DFT results

DFT-r2SCAN gives hydrogen interstitial in a-InGaZnO4 (charge +1, as a hydroxyl whose O is bonded to Zn at 2.00 Å, Zn at 2.15 Å, In at 2.18 Å, with the next O 2.11 Å from H) (remark: a learned potential made the glass; this method's wavenumbers just missed their lab check) a harmonic O-H stretch wavenumber of 3505 cm-1, a O-H bond length of 0.979 Å and a Bader charge of H of 0.60 e.